Ga3NiPt4Y2 (C222, no. 21), Al atom occupying a Pt lattice site (site 2 of 3), sublattice concentration 1/12 by SG4 → N(E) within ~0.4 eV of EF 0.592 states/eV per atom
AlGa2In3As6 (P1, no. 1), P atom occupying an As lattice site (site 1 of 3), sublattice concentration 1/18 by DFT (PBEsol) → calculated gap between the highest occupied and lowest unoccupied levels 0.166 eV
ordered Ga0.5Al0.5Se0.5S0.5 (P3m1, no. 156) by PET-OMat-S+D3(BJ) (machine-learned potential) → volume 22.8 A^3/atom
AuLa2Ge (P4/mmm, no. 123), neutral Au self-interstitial, relative to the pure elements, supercell of 32 atoms by optPBE-vdW (remark: doubtful: it includes the strain energy of another functional's geometry) → E_f 1.14 eV